DFT results

When BaCaCuF7 (P21/c) is calculated with r2SCAN, the hull distance is 16 meV per atom, the cohesive energy Ec is 4.64 eV atom⁻¹ and the density ρ is 4.45 g/cc.
When Pd₄Au₂Al (P1) is calculated with r2SCAN, the electronic density of states N(EF) with SO coupling is 0.35 per eV per atom.
We ran r2SCAN on LiSr2ScB4O10 (P21/c) and found that its VB1–VB2 splitting is 0.00 eV.
When CeMoO₄Cl (Pc) is calculated with r²SCAN+U, the net spin moment is 0.1 μB per atom.
When BaCa₃Zn (P2₁/m) is calculated with r2SCAN, the average volume per atom is 42 Å³/atom.
When AlCrF₅ (Immm) is calculated with r²SCAN+U, the size of the Cr NMR quadrupolar coupling CQ is 26.7 MHz and the highest Cr NQR frequency is 13.6 MHz.
When YNiSi₂ (R3̄m) is calculated with r2SCAN, the Y 4d PDOS per atom integrated over occupied states is 2.3, the EF-referenced center of mass of the occupied Y 4d partial DOS is -2.71 eV, the Ni 3d PDOS per atom integrated over occupied states is 8.9, the EF-referenced center of mass of the occupied Ni 3d partial DOS is -2.91 eV, the Si 3p PDOS per atom integrated over occupied states is 3.0 and the EF-referenced center of mass of the occupied Si 3p partial DOS is -4.15 eV.
When CaY₃Pt₈ (P3m1) is calculated with r2SCAN, the avg. Im ε_inter for λ from 800 to 2500 nm is 45.
When CuMgO2 (I41/amd) is calculated with HSE06, the maximum absolute site-projected moment within Cu spheres is 0.70 μB.
We ran r2SCAN on Ca₂CuIn₃ (Pmm2) and found that its electric field gradient (EFG) Vzz at copper nuclei is 5.62 ×10²¹ V/m², its electric field gradient asymmetry η at the copper nucleus is 0.11, its size of the Cu NMR quadrupolar coupling CQ is 29.9 MHz and its highest Cu NQR frequency is 15.0 MHz.
When TaNb6Al (Pm-3) is calculated with r2SCAN (remark: metallic, and in good metals electrons carry most of the heat), the Pugh's ductility index (B/G) is 2.61, the longitudinal wave velocity is 5.46 km/s, the transverse speed of sound is 2.75 km/s, the Debye sound velocity vD is 3.08 km/s, the characteristic Debye temperature Θ is 351 K and the κph,min is 0.89 W m-1 K-1.
When La₄In (I4/m) is calculated with r2SCAN, the width of the hyperbolic region is 0.00 eV and the avg. Im ε_inter for λ from 800 to 2500 nm is 57.